Calculated properties

Crystal  Space group  Method  Result
orthorhombic MgFeO$_4$  Pnc2, orthorhombic  HSE  net magnetic moment μ 0.33 Bohr magnetons per atom
monoclinic MgZnCdSSe$_2$  Cc, monoclinic  vdW-DF2  conduction-band effective mass 0.13 m0